* Si [Fd-3m], interstitial Ar at the 90° Shockley partial, Burgers vector 1/6⟨112⟩, line along ⟨110⟩, glide plane (111), core structure: glide set, with the single-period reconstruction, one defect per 15.4 Å of line: r²SCAN (remark: not checked against measurements) Fermi level above the bulk VBM at which the defect in the bulk changes between charge states +1 and 0 0.21 eV, Fermi level above the bulk VBM at which the defect in the bulk changes between charge states 0 and -1 0.75 eV